Simulation summary

We ran rev-vdW-DF2 on SiH2Cl2 adsorbed on Si-terminated IrSi(011) (axes b < a < c) precovered with 8.9 Cl per nm² (1.57 nm² cell) and found that its Cl-Si bond length within the adsorbate is 2.06 Å and its Si-H bond length within the adsorbate is 1.48 Å.